Computed values

titanium trialuminide (I4/mmm), substrate-free layer, 1.93 nm thick, parallel to the (001) plane, D022 structure, 9 atomic layers, both faces Al-terminated
functional: PBEsol on rescaled r2SCAN geometries
density of states at the Fermi level: 0.362 states/(eV atom)

GeH(GeH₃)₂–H + HF reaction in water (Ge–H cleavage, germanium cluster model), 6 more waters included explicitly, 1 mol dm⁻³ etchant, proceeds directly with no adduct
functional: ωB97M-V/C-PCM//B3LYP-D4
remark: this method missed its lab check
Gibbs energy of the reactant complex relative to the separated reactants (25 °C): 45.9 kJ/mol
Gibbs energy of the transition state relative to the separated reactants (Ge-F forms, Ge-H breaks and H transfer, 25 °C): 152.3 kJ/mol
Gibbs energy of the product complex relative to the separated reactants (25 °C): 43.6 kJ/mol

acid hydrolysis of the Si–C bond in Si(OH)₃-CH₂SiH₃ (a cluster model of SiC or SiCO) by H₃O⁺ in aqueous solution, no further explicit waters, etchant at 1 mol/L, direct path with no adduct
functional: ωB97M-V/SMD//B3LYP-D4
remark: this method missed its lab check; with so few waters the separated reactants lie too high, so the etchant seems too reactive
Gibbs energy of the reactant complex relative to the separated reactants (25 °C): -4.2 kJ/mol
Gibbs energy of the first transition state relative to the separated reactants (H transfer, 25 °C): 119.7 kJ/mol
Gibbs energy of the intermediate relative to the separated reactants (with the bond whole, 25 °C): 83.2 kJ/mol
Gibbs energy of the second transition state relative to the separated reactants (Si-O forms and Si-C breaks, 25 °C): 90.9 kJ/mol
Gibbs energy of the product complex relative to the separated reactants (25 °C): -30.4 kJ/mol

an isolated pair of neutral Ba and Hf atoms, lowest electronic state found, relative to the separate atoms
functional: scalar-relativistic PBE0
remark: not checked against measurements; lacks spin-orbit coupling, which matters here
interaction energy (1.8 Å apart): 12.20 eV
interaction energy (2 Å apart): 4.994 eV
interaction energy (2.2 Å apart): 1.537 eV
interaction energy (2.4 Å apart): 0.122 eV
interaction energy (2.6 Å apart): -0.558 eV

non-crystalline In-Ga oxide of metal composition In:Ga = 1:2, O atom (bonded to 1 In and 3 Ga at 1.89 to 2.55 Å), pristine, quenched model 1
functional: LAK on r2SCAN geometries
remark: such values missed their lab check; a learned potential made the glass
quadrupole coupling C_Q of ¹⁷O: 1.63 MHz

SiO₂-covered Si(110), O atom (bonded to 2 Si at 1.64 to 1.67 Å with an angle of 120°; 1.5 Å from the defect's centre; 0.2 Å into the Si from the interface) at a Si vacancy (charge -1; spin moment 1 μB; 1.0 Å into the Si from the interface) in a stack
functional: PBEsol ΔSCF on HSE06 geometries
remark: atoms' shifts narrowly missed their lab check; one small model of the interface; includes this model's interface dipole
initial-state part of the O 1s shift (relative to the mean line inside the amorphous SiO2 without the defect): -0.18 eV
final-state (screening) part of the O 1s shift (relative to the mean line inside the amorphous SiO2 without the defect): -1.16 eV

magnesium oxide, Feᵢ defect, +2 charge state with 4 unpaired e⁻, excluding scattering by free carriers
functional: HSE06 (partly with r2SCAN force constants) + T-matrix and Boltzmann transport
remark: the same calculation in r2SCAN missed its lab check on dopants that give free carriers; the defect's scattering is probably a little low; leaves out scattering by the defect's spin or reorientation
lattice thermal conductivity at 300 K (1e17 defects/cm³): 54.8 W/(m K)
lattice thermal conductivity at 300 K (1e18 defects/cm³): 54.3 W/(m K)
lattice thermal conductivity at 300 K (1e19 defects/cm³): 50.1 W/(m K)
lattice thermal conductivity at 300 K (1e20 defects/cm³): 31.3 W/(m K)
lattice thermal conductivity at 300 K (1e21 defects/cm³): 10.3 W/(m K)

bare Pt(111), tetrakis(tert-butoxo)hafnium adsorbed, 1.67 nm² cell
functional: r2SCAN+rVV10
remark: its electronic state is in doubt
change in the cell's dipole moment on adsorption (positive if its positive end points outward): 1.17 e Å
change in work function on adsorption: -1.26 eV
zero-point correction to the adsorption energy: -0.07 eV
harmonic entropy of adsorption (250 °C, 1 bar): -277 J/(mol K)

polar orthorhombic (Pca21) Hf0.75Zr0.25O2 with uncompensated vacancies on 3.12% of the O sites, stress-free, one quasi-random Hf24Zr8O62 cell, uniform polarization reversal through the tetragonal structure
functional: HSE06 on r2SCAN+rVV10 geometries
remark: not checked against measurements
switching barrier: 65.0 meV per formula unit

isolated neutral H–Ne atom pair, lowest electronic state found, positive when Ne carries the partial positive charge
functional: scalar-relativistic r2SCAN
dipole moment (0.05 Å apart): 0.21 D
dipole moment (0.07 Å apart): 0.44 D
dipole moment (0.1 Å apart): 0.86 D
dipole moment (0.125 Å apart): 1.23 D
dipole moment (0.15 Å apart): 1.52 D
dipole moment (0.2 Å apart): 1.89 D

3C-SiC crystal (F-43m) with 1.5×10²¹ aluminum atoms per cubic centimeter incorporated on 3.12% of its carbon sites, periodic charge-neutral doping, pristine r2SCAN lattice constants, SOC not included
functional: r²SCAN
remark: not checked against measurements
shift of the conduction band edge on doping (aligned at the host's cores): 0.034 eV
spectral weight kept by the conduction band edge: 95 %
share of the conduction band edge on Al: 2.7 %
spin splitting of the conduction band edge (minority minus majority): 0.024 eV

(100)-oriented HfF₄ surface, reaction Hf(OCH3)2* + F* + CH3OH(g) → Hf(OCH3)3* + HF(g) at a top Hf atom (originally bonded to 6 F), A = 1.52 nm² per surface cell
functional: rev-vdW-DF2//r2SCAN+rVV10
remark: not checked against measurements; a state may be metastable
reaction energy of the ligand's uptake: 0.44 eV

Ba-doped polar orthorhombic ZrO₂ (Pca2₁) with Ba on 6.25% of cation sites and charge-compensating vacancies on 3.12% of O sites, fully relaxed, single Zr₃₀Ba₂O₆₂ SQS
functional: DFT-LDA
mean static permittivity (at fixed strain): 25.4
static permittivity along the long axis a (at fixed strain): 22.3
static permittivity along b (at fixed strain): 25.6
static permittivity along the polar axis c (at fixed strain): 28.2

amorphous Si₃N₄ surface with 4.3 NH₂ nm⁻² and 4.3 NH nm⁻², bis(cyclopentadienyl)dihydridomolybdenum adsorbed on a full inhibitor layer of acetylacetone (enol) (bound by Hacac + NH2* → C5H7O2* + NH3; 3.4 per nm²), less one molecule per cell,, 1.16 nm² supercell, gas pressure 10 Pa
functional: transition-state theory on HSE06-D3(BJ)//r2SCAN+rVV10
remark: not checked against measurements; one patch of a glass that a learned potential made; the slab has a lower form; with estimated vibrations
log10 of the equilibrium fractional coverage by the intact molecule, ignoring reactions (250 °C): -6.5

hydroxylated α-cristobalite SiO₂(101) (single silanols, 4.9 OH/nm²), reaction O-H* + GeMe4 → O-GeMe3* + CH4 (first ligand exchange), lateral cell size 1.63 nm²
functional: HSE06-D3(BJ)//r2SCAN+rVV10 with a CCSD(T) cluster correction
remark: not checked against measurements
adsorption energy before reaction (negative if bound): -0.51 eV
reaction energy (from the separated reactants to the separated products): -1.22 eV
reaction energy (from the separated reactants to the adsorbed products, before desorption): -1.38 eV
desorption energy of the gaseous product: 0.17 eV

N on O's site in amorphous In-Zn oxide (In:Zn = 5:1), at an O site originally bonded to In at 2.04 Å, In at 2.11 Å, In at 2.15 Å, Fermi level at the conduction band minimum, against ½N2 and ½O2
functional: HISS
remark: a learned potential made the glass; not checked against measurements, and a related check on crystals missed; a single hole may be bound too weakly; one site in one model
formation energy (charge 0): 4.58 eV

interstitial Ni in amorphous CaMgSi₂O₆, defect charge 0, ensemble average over cells
functional: r²SCAN
remark: a learned potential made the glass
Bader charge of Ni (at the transition state of migration): 0.06 e
net spin moment (at the transition state of migration): 0 μB
distance from Ni to its nearest atom (at the transition state of migration): 1.88 Å
strain energy of the glass (at the transition state of migration): 1.01 eV

a-InGaZnO₄ obtained at a quenching rate of 270 K ps⁻¹, H atom (neighbours Zn at 1.65 Å (which has 4 O), In at 1.88 Å (5 O); nearest O at 2.69 and 2.76 Å) at interstitial H (charge -1; as H on metal; nearest metals Zn at 1.6 Å, In at 1.9 Å, Zn at 2.9 Å, In at 3.1 Å and Ga at 3.2 Å)
functional: LAK on r2SCAN geometries
remark: such values missed their lab check, which had only other elements; a learned potential made the glass; usually not the lowest form at this charge
quadrupole coupling C_Q of ²H: 0.085 MHz
field-gradient asymmetry η: 0.04

C2H6 adsorbed on bare Si0.5Ge0.5(100), with buckled dimers (p(2×2)), coverage 0.82 per nm², intact
functional: rev-vdW-DF2//r2SCAN+rVV10
remark: the same calculation in r2SCAN+rVV10 missed its lab check; one random arrangement of the alloy
adsorption energy (negative if bound): -0.26 eV

Hf(NH)I₄* dissociation to Hf(NH)I₃* + I* on the HfN(100) surface exposing both Hf and N
functional: harmonic transition-state theory on RPBE//rev-vdW-DF2
remark: the program warned about an electronic state
log10 of the forward rate constant in s⁻¹ (200 °C): 8.9
log10 of the forward rate constant in s⁻¹ (300 °C): 9.5
log10 of the forward rate constant in s⁻¹ (400 °C): 10.0
log10 of the backward rate constant in s⁻¹ (300 °C, per site at unit coverages): 1.6

substrate-free HfO₂ film with a thickness of 2 cation layers, cut parallel to the (001) plane of the polar Pca21 crystal, 26 Å² surface cell, each face with 2 O replaced at 2 F per O, polar along [001], faces identified by polarization as cut
functional: r2SCAN+rVV10
remark: not checked against measurements; the film left that phase as it relaxed, and what it became depends on the search
mean bond length in cation layer 1 (counted from the polarization's positive face): 2.080 Å
mean bond length in cation layer 2 (counted from the polarization's positive face): 2.080 Å

CH₃OH on the (10-11) surface of ruthenium
functional: rev-vdW-DF2
zero-point energy change on adsorption: 0.05 eV
net Bader charge on the adsorbate: 0.03 e
work function change on adsorption (one adsorbate per 0.93 nm²): -0.86 eV
highest harmonic wavenumber of the adsorbate: 3549 cm-1

an O vacancy holding one H in amorphous In-Zn oxide (In:Zn = 1:1), mean over sites
functional: HISS + transition-state theory with r2SCAN prefactors
remark: a learned potential made the glass; not checked against measurements; in r2SCAN it would probably ionise first at some sites
log10 of the lowest-barrier hop's rate per second (charge +1, from H on metal to a hydroxyl, at 100 °C): -5.2
log10 of the lowest-barrier hop's rate per second (charge +1, from H on metal to a hydroxyl, at 250 °C): 0.0
log10 of the lowest-barrier hop's rate per second (charge +1, from H on metal to a hydroxyl, at 400 °C): 2.9

Y-substituted rutile TiO₂ (8-f.u. supercell, 2 Y_Ti, 1 oxygen vacancy), lowest-energy configuration found, (101) film coherently strained to RuO₂, space group P1, ideal rutile axes
functional: r2SCAN+rVV10
remark: this method missed its lab check; the rutile cell is partly reconstructed; the cell is polar, so this may be a frozen ferroelectric's response; r2SCAN+rVV10 missed a lab check of how strain shifts anatase's soft mode; undoped rutile TiO2 comes out much too soft
soft-mode frequency along a: 89 cm-1
soft-mode frequency along b: 89 cm-1
soft-mode frequency along c: 89 cm-1
soft-mode share of the ionic permittivity along a: 0.17
soft-mode share of the ionic permittivity along b: 0.10
soft-mode share of the ionic permittivity along c: 0.32